Computed values

the surface step Ni(CH3)Cl* + H* → NiCl* + CH4* on the Al/Ni-terminated (110) face of NiAl was studied in harmonic transition-state theory on rev-vdW-DF2 (remark: this method missed its lab check on barriers; the saddle is only one stage's, and another may be higher; DFT didn't follow the whole path), where its 200 °C forward rate constant per site at unit coverages, log10(k/s⁻¹) equals 8.3, its 300 °C forward rate constant per site at unit coverages, log10(k/s⁻¹) equals 9.1, its 400 °C forward rate constant per site at unit coverages, log10(k/s⁻¹) equals 9.7 and its log10 k_b (s⁻¹ per site, unit coverages) at 300 °C equals 5.9. the surface reaction Al(CH3)3(ads) + RhCl3(ads) → Al(CH3)3Cl(ads) + RhCl2(ads) on Rh(111) was studied in harmonic transition-state theory on rev-vdW-DF2 (remark: this method missed its lab check on barriers; close to its periodic image, so may depend on the cell's size; only an estimate, as no saddle converged; further bonds break past the saddle), where its 200 °C forward rate constant per site at unit coverages, log10(k/s⁻¹) equals 2.3, its 300 °C forward rate constant per site at unit coverages, log10(k/s⁻¹) equals 4.2 and its 400 °C forward rate constant per site at unit coverages, log10(k/s⁻¹) equals 5.7. Within harmonic transition-state theory on optB88-vdW//rev-vdW-DF2, cyclo[C(C(C)(CH3))CHCHC(CH3)CHCH]_ad → cyclo[C(C(C)(CH3))CHCHC(CH2)CHCH]_ad + H_ad on the (0001) surface of Ru (remark: the same calculation in rev-vdW-DF2 missed its lab check on barriers) is found to have a log10 k_fwd (s⁻¹) at 200 °C of 7.1, a log10 k_fwd (s⁻¹) at 300 °C of 8.1, a log10 k_fwd (s⁻¹) at 400 °C of 8.8 and a log10 k_b (s⁻¹ per site, unit coverages) at 300 °C of 5.6. the reaction Mo(acac)2* → Mo(acac)* + acac* on Mo(321) (acac: acetylacetonate) was studied in harmonic transition-state theory on optB88-vdW//rev-vdW-DF2 (remark: the same calculation in rev-vdW-DF2 missed its lab check on barriers; an earlier saddle may be higher), where its log10 k_fwd (s⁻¹) at 200 °C equals 11.6, its log10 k_fwd (s⁻¹) at 300 °C equals 12.2, its log10 k_fwd (s⁻¹) at 400 °C equals 12.6 and its log10 k_b (s⁻¹ per site, unit coverages) at 300 °C equals 5.0. Within harmonic transition-state theory on rev-vdW-DF2, the reaction CH2CH2I* → CH2ICH* + H* on W(110) (remark: this method missed its lab check on barriers; the path may rise further; only an estimate, as no saddle converged) is found to have a log10 k_fwd (s⁻¹) at 200 °C of 11.8, a log10 k_fwd (s⁻¹) at 300 °C of 12.1, a log10 k_fwd (s⁻¹) at 400 °C of 12.4 and a log10 k_b (s⁻¹ per site, unit coverages) at 300 °C of 8.8. the bond scission of adsorbed CH3C(O)N that gives CH2C(O)N* and H* on copper (111) was studied in harmonic transition-state theory on RPBE//rev-vdW-DF2, where its log10 k_fwd (s⁻¹) at 200 °C equals -9.4, its log10 k_fwd (s⁻¹) at 300 °C equals -5.7, its log10 k_fwd (s⁻¹) at 400 °C equals -3.1 and its log10 k_b (s⁻¹ per site, unit coverages) at 300 °C equals 8.4. the bond scission of adsorbed CH2CHOH that gives CH2COH* and H* on iridium (111) was studied in harmonic transition-state theory on RPBE//rev-vdW-DF2, where its log10 k_fwd (s⁻¹) at 200 °C equals 10.9, its log10 k_fwd (s⁻¹) at 300 °C equals 11.3, its log10 k_fwd (s⁻¹) at 400 °C equals 11.6, its log10 k_b (s⁻¹ per site, unit coverages) at 300 °C equals 5.1 and its log10 of the reaction probability per gas-surface collision at 300 °C equals -3.6. Within harmonic transition-state theory on r2SCAN+rVV10//rev-vdW-DF2, the splitting of cyclo[CH(SiCl3)CHCHCHCH] into cyclo[CH(SiCl2)CHCHCHCH] and atomic chlorine on silicon-terminated tetragonal MoSi2(112) (all species adsorbed) (remark: the same calculation in rev-vdW-DF2 missed its lab check on barriers) is found to have a log10 k_fwd (s⁻¹) at 200 °C of -5.6, a log10 k_fwd (s⁻¹) at 300 °C of -2.1, a log10 k_fwd (s⁻¹) at 400 °C of 0.4 and a log10 of the reaction probability per gas-surface collision at 300 °C of -4.1.